DFT results

compound & space group & system & theory & remark & result & measured \\
\hline
PbHgS2 & P3m1 & - & r²SCAN+D3(BJ) & doubtful & atomic volume 29.1 Å³/atom & - \\
BiCl3 & - & sheet & PBE & - & electron effective mass m* 0.74 m₀ & - \\
FePdNi & Imm2, no. 44 & -1% [010] uniaxial strain & LDA & - & net magnetic moment μ 1.23 Bohr magnetons per atom & - \\
Mo3VSe8 & Pmm2, no. 25 & strained +1.5% in shear between [001] and [010] & optB88-vdW & - & density of electronic states g(E) within roughly 0.4 eV on either side of the Fermi level 0.304 states/eV per atom; energy relative to the unstrained structure 0.174 meV/atom; τ_shear 0.129 GPa & - \\
ZnGa2S4 & P-42m, no. 111 & - & HSE06@PBE & - & computed electronic band gap 3.20 eV & - \\
ordered GaTe0.5Se0.5 & P-6m2, no. 187 & under 2 GPa pressure & PET-OMat-S+D3(BJ) (machine-learned potential) & - & wavenumber of the lowest-lying optical phonon at the Brillouin zone centre (negative if imaginary) 26.11 1/cm & - \\
Mn2Al2PbSi & P4mm, no. 99 & ferromagnetic & LDA & - & atomic volume 15.4 Å³/atom & - \\
PbGeSeS3 & P1 & - & PBE & - & ΔHf -0.16 eV/atom & - \\
CoPd & R-3m & - & optB88-vdW & - & net magnetic moment μ 1.06 Bohr magnetons per atom & CoPd (phase not stated): saturation moment per atom = 1.16 μB \\
AuBiS2 & P3m1, no. 156 & - & PBE+D3(BJ) & - & mass density 7.433 g cm⁻³; mean NN distance 2.587 Å; a-axis lattice constant 4.189 Å; c-axis lattice parameter 6.910 Å; average distance from the Bi site to its 4 nearest neighbors 2.754 Å & - \\
MoCo3Ge4 & R3 & - & WC & - & net magnetic moment μ 0.09 Bohr magnetons per atom & - \\
CaPbHfTiO6 & I-4, no. 82 & +2% biaxial (110) strain at constant perpendicular cell length & PBE & - & mean NN distance 2.086 Å; minimum distance from O to its nearest neighbors 1.928 Å; longest O–neighbour distance in the first coordination sphere 2.217 Å & - \\
Lu2InGaO6 & P-3m1, no. 164 & - & LDA & - & mass density 8.122 g cm⁻³; mean NN distance 2.110 Å; a-axis lattice constant 3.460 Å; c-axis lattice parameter 12.44 Å; average distance from the Lu site to its 5 nearest neighbors 2.073 Å & - \\
rutile TiO2 & P42/mnm, no. 136 & +2% [001] uniaxial strain & MACE-MPA-0 (machine-learned potential) & - & energy relative to the unstrained structure 4.407 meV/atom; stress along the uniaxial loading direction (positive for tension) 6.569 GPa & - \\
GeSi5N8 & R-3m & at 6 GPa & HSE06@PBE & - & computed electronic band gap 3.74 eV & - \\
MoVS2Se2 & P-6m2 & - & rev-vdW-DF2 & - & a-axis lattice constant 3.230 Å; c-axis lattice parameter 12.53 Å; mass density 5.409 g cm⁻³; mean NN distance 2.448 Å & - \\